| compound | space group | method | remark | magnetic moment [Bohr magnetons per atom] |
|---|---|---|---|---|
| NaMoSbO4F2 | P-421m | r2SCAN+rVV10 | - | 0.0 |
| GdSiBO<sub>5</sub> | P2<sub>1</sub>/c, monoclinic | r2SCAN | the magnetic order is undecided | 0.0 |
| RuAsP | Pmn2<sub>1</sub>, orthorhombic | r2SCAN | - | 0.0 |
| Ta<sub>3</sub>AuO<sub>8</sub> | Ibam, orthorhombic | r2SCAN | - | 0.0 |
| BaPd4Sb4 | Cmcm | r2SCAN | - | 0.0 |
| Zn<sub>2</sub>Si<sub>2</sub>As<sub>3</sub>P | C2, monoclinic | r2SCAN | - | 0.0 |
| LuTaO4 | I41md | HSE06 | - | 0.0 |
| HgCdAsI | Pna21 | r2SCAN+rVV10 | - | 0.0 |
| Au<sub>15</sub>Cu<sub>30</sub>K<sub>14</sub> | P4/mmm, tetragonal | PBEsol | - | 0.0 |
| ZnCdHg | I4mm, tetragonal | r2SCAN+rVV10 | - | 0.0 |
| Bi4Ta6Nb12O13 | P4mm | r2SCAN | - | 0.0 |
| Co5Pt2 | C2/m | r2SCAN | - | 1.5 |
| PtO2 | R-3m | r2SCAN+D4 | - | 0.0 |
| Nd3Th4N7 | R3 | r2SCAN | 4f moments left out | 0.0 |
| bismuth oxyiodate | Pca2<sub>1</sub>, orthorhombic | r2SCAN+rVV10 | - | 0.0 |
| NaCl-type gallium telluride | - | r2SCAN+rVV10 | - | 0.0 |